Simulation summary

[rev-vdW-DF2] the reaction HI* → H* + I* on Ir(111) precovered with 7.8 Cl per nm², 1.03 nm² cell (remark: the search may have missed a lower arrangement of the layer): iodine-hydrogen distance in the activated complex (bond being broken) = 1.74 angstrom, magnitude of the TS imaginary frequency with the slab atoms held fixed = 443 cm-1, q_ads(TS), net Bader charge = 0.27 e, change in forward activation energy on including zero-point energy = -0.06 eV